Calculated properties

1. tetragonal RbTlBr4 (rubidium thallium bromide) [No. 88]: r2SCAN meta-GGA electronic permittivity 3.16, lowest optical vibration at Γ 24 cm⁻¹, highest vibration at Γ, with the longitudinal shift 199 cm⁻¹
2. hexagonal intermetallic BaIn4Sn [No. 191]: r2SCAN meta-GGA density 6.67 g/cm³, cohesive energy 2.81 eV/atom, states at Fermi level 0.418 per eV per atom
3. MgCdGeSe4 [Pnma]: HISS calculated band gap by HISS 2.41 eV, calculated excess of the least direct gap over the band gap by HISS 0.06 eV
4. rhombohedral CaGa2Cl6 (calcium gallium chloride) [No. 148]: HSE06, on the structure from r²SCAN+rVV10, of the electrons alone, at long wavelengths birefringence in HSE06 0.033, refractive index in HSE06 1.682
5. cubic Cs2NiVI6 (cesium nickel vanadium iodide) [No. 225]: r²SCAN+rVV10 formation energy -0.99 eV per atom
6. vuagnatite (CaAlSiO4(OH)): r2SCAN meta-GGA density 3.43 g/cm³, energy above competing phases -1 meV/atom, cohesive energy 5.93 eV/atom; vs expt.: density = 3.42 g/cm³ (vuagnatite, calculated from unit cell, X-ray density)
7. triclinic Bi2I5Cl [No. 1]: r²SCAN+rVV10 Fröhlich coupling α of the holes 2.61, binding of the holes' large polaron 46.4 meV, mean energy of the longitudinal polar phonons 17 meV, static permittivity behind the polarons 12.5
8. SrInGaTe4 [I222]: HSE06 hybrid DFT magnetic moment 0.00 μB per atom
9. hexagonal intermetallic Zr3Nb2NiBi3 [No. 193]: a learned potential, Reuss's bound at 300 K, on a structure that the potential relaxed and DFT didn't Reuss bulk modulus at 300 K by a learned potential 125.7 GPa
10. hexagonal Zr3Ti2Sb3Se [No. 193]: r2SCAN meta-GGA density 7.37 g/cm³, cohesive energy 4.89 eV/atom, states at Fermi level 0.586 per eV per atom
11. monoclinic LiInSn2Se4 (lithium indium tin selenide) [No. 12]: HSE06 hybrid DFT calculated band gap 0.16 eV
12. YbRhH3 [Pm-3m], element: Rh: PBEsol, harmonic lowest optical phonon at Γ (negative if imaginary) by PBEsol 106 cm⁻¹, highest phonon at Γ without the LO shift by PBEsol 1280 cm⁻¹, lowest phonon among the waves that double the cell (negative if imaginary) by PBEsol 68 cm⁻¹, most imaginary phonon (negative, or 0 if there is none) by PBEsol 0 cm⁻¹, top of the phonon spectrum by PBEsol 1505 cm⁻¹, mean phonon frequency by PBEsol 580 cm⁻¹
13. rhombohedral Sr2PdTiO6 (strontium palladium titanium oxide) [No. 148]: HSE06 hybrid DFT calculated least direct gap 3.46 eV
14. cubic intermetallic LiMg2Au [No. 216]: r²SCAN, for the best-conducting or the mean polarisation energy of the lowest plasmon for the best-conducting or the mean polarisation 8.94 eV
15. LiBiCl4 [I41/a]: r²SCAN+rVV10 lowest optical vibration at Γ 44 cm⁻¹, highest vibration at Γ, with the longitudinal shift 395 cm⁻¹, mean frequency of the polar vibrations 50 cm⁻¹
16. orthorhombic Li3CuO2 (lithium copper oxide) [No. 72]: HSE06 hybrid DFT calculated least direct gap 3.15 eV
17. rhombohedral In2MoS2 (indium molybdenum sulfide) [No. 160]: r²SCAN+rVV10 magnetic moment 0.00 μB per atom
18. rhombohedral Tl2(BH4)Br [No. 160]: r²SCAN+rVV10 bulk modulus 21 GPa
19. hexagonal Sc2TlC (scandium thallium carbide) [No. 194]: GGA-PBEsol resistivity at 300 K of a square wire 8 nm wide 28.5 μΩ cm
20. tetragonal intermetallic Sc2Mg3Cd3 [No. 115]: GGA-PBEsol phonon-limited resistivity at 300 K along the best direction 12.11 μΩ cm, ratio of the highest to the lowest resistivity by direction 1.18, phonon-limited resistivity at 77 K by Ziman's formula 2.30 μΩ cm, rise of the phonon-limited resistivity with temperature at 300 K 0.358 % per K, Drude lifetime of the electrons at 300 K 20.1 fs, plasma energy in PBEsol 4.26 eV
21. rhombohedral GdFeH6 (gadolinium iron hydride) [No. 166]: r2SCAN meta-GGA largest atomic moment 6.93 μB, magnetisation 1.13 T, lead of parallel spins over the best other order -9 meV per magnetic atom
22. tetragonal TaV4C5 (tantalum vanadium carbide) [No. 87]: r2SCAN meta-GGA volume 9.4 Å³ per atom
23. zinc-blende CdSe [F-43m]: r2SCAN meta-GGA density 5.51 g/cm³, energy above competing phases -415 meV/atom, cohesive energy 2.56 eV/atom; vs expt.: density = 5.674 g/cm³ (sphalerite); CdSe (P63mc): cohesive energy = 484 kJ/mol (heats of formation)
24. matlockite-type strontium chlorofluoride [No. 129]: GW (G₀W₀@r²SCAN) calculated band gap 9.29 eV
25. trigonal BaPb2F6 (barium lead fluoride) [No. 164]: r2SCAN meta-GGA static dielectric constant 28.4
26. chalcopyrite CaGeN2: HSE06 hybrid DFT calculated least direct gap 4.09 eV, density 4.44 g/cm³
27. trigonal BaCd2As2 (barium cadmium arsenide) [No. 164]: r²SCAN+rVV10 volume 27.2 Å³ per atom
28. orthorhombic intermetallic Na2Tl [No. 71]: r2SCAN meta-GGA formation energy -0.11 eV per atom
29. hexagonal Ti4PbC2Bi [No. 187]: r2SCAN meta-GGA volume 15.8 Å³ per atom
30. pseudowollastonite-type BaGeO3 [C2/c]: r²SCAN+rVV10 density 4.75 g/cm³, energy above competing phases -7 meV/atom, cohesive energy 5.51 eV/atom; vs expt.: BaGeO3 (hexagonal): density = 4.73 g/cm³
31. BaZnBO3 [R-3m]: HSE06+D3 calculated least direct gap 3.75 eV, density 4.64 g/cm³, energy above competing phases 95 meV/atom
32. rhombohedral cesium hexafluorovanadate(V) (CsVF6) [No. 148]: r²SCAN+rVV10 formation energy -3.15 eV per atom